Computed values

| Compound | Space group | Case | Theory | Remark | Lowest ω_opt(Γ) (< 0 if imaginary) [cm⁻¹] |
|---|---|---|---|---|---|
| HgZnSeTe | Cc | - | PET-OMAD-S (machine-learned potential) | - | 26.83 |
| C52H62Si2 | P-1 | at 1.5 GPa | rVV10 | doubtful: the cell isn't fully relaxed | 31.23 |
| Co1 Fe4 Nb1 | F-43m | - | PBEsol | - | 129.6 |
| As2 Na2 Th1 | P-3m1 | - | MACE-MPA-0 (machine-learned potential) | - | 102.8 |
| As2 Ni2 Zr1 | I4/mmm | - | PET-OMat-S (machine-learned potential) | - | 94.08 |
| Cu1 Ga1 Pd2 | P4/mmm | +1.6% biaxial strain in the (001) plane, other dimensions held | r2SCAN | - | 99.14 |
| K2 Li2 O4 Rh1 | C2/m | - | SevenNet-l3i5 (machine-learned potential) | - | 78.08 |
| Ba2 Ca1 F2 Se2 | P-4m2 | - | SevenNet-0+D3(BJ) (machine-learned potential) | - | 62.04 |
| Co1 Pt1 | P4/mmm | on the lattice of RuPt | PBEsol | - | 120.6 |
| Ba4 O8 Sb1 Y1 | Cmmm | - | MACE-MPA-0 (machine-learned potential) | - | -79.47 |
| Co7 Mn1 Ni2 | P3m1 | - | MACE-MPA-0 (machine-learned potential) | - | 46.55 |
| C₄H₁₁NO₂Te | Pmn2₁ | at 6 GPa | r2SCAN+D3(BJ) | - | 69.74 |
| C4 Ta1 Ti2 V3 | P-3m1 | - | MACE-MPA-0 (machine-learned potential) | - | -75.93 |
| C1 O2 | Pnma | at 3 GPa | r2SCAN+D3(BJ) | - | 61.82 |
| C1 Te2 | Cmce | at 3 GPa | rVV10 | - | 46.47 |
| Al3 Ga3 P4 Sb2 | P3m1 | - | PET-OMAD-S (machine-learned potential) | - | 37.84 |
| Ir1 Mg1 Ru1 Ta1 | F-43m | - | PBEsol | - | 156.0 |
| Ba2 Cu2 F2 S1 Te1 | P4mm | - | PET-MAD-S 1.6 (machine-learned potential) | - | 31.44 |
| MgAg2MnO4 | P2/m | - | PBEsol | - | 84.25 |
| Fe1 Ni2 Ti1 | I4/mmm | - | PET-OMat-S (machine-learned potential) | - | 177.5 |
| C2 Se1 Te5 Tl4 | C2 | - | PET-MAD-S 1.6 (machine-learned potential) | - | 14.47 |
| Ag8 Al1 | I4/mmm | - | PBEsol | - | 85.23 |
| Ga1 In1 Na2 Se4 | Amm2 | - | PBEsol | - | 23.57 |
| Al4 Cu3 Ir1 | Cmmm | - | MACE-MPA-0 (machine-learned potential) | - | 86.75 |
| ordered Mg₀.₅Cd₀.₅Cl | C2/m | - | r2SCAN+rVV10 | - | 14.24 |
| C₁₆H₆N₄O₄ | P2₁ | at 3 GPa | HSE06+D3(BJ) | doubtful: the cell isn't fully relaxed | 37.26 |
| Ag1 Cu1 O4 Se1 | I-4 | - | rVV10 | - | 52.42 |
| As2 Nb1 Si2 Ti1 | P4mm | - | HSE06 | - | 117.2 |
| Al2 Co1 Ir2 Mn1 Zr2 | P-4m2 | - | MACE-MPA-0 (machine-learned potential) | - | 92.36 |
| Cu1 In1 Mg1 Te3 | Cm | - | PET-OMat-S+D3(BJ) (machine-learned potential) | - | 36.88 |
| rutile MgF₂ | - | -3% biaxial strain in the (001) plane, other dimensions held | CHGNet 0.3.0 (machine-learned potential) | - | 51.52 |
| Fe7 Hf4 Mn1 Ta4 | P-43m | - | PBEsol | - | 83.43 |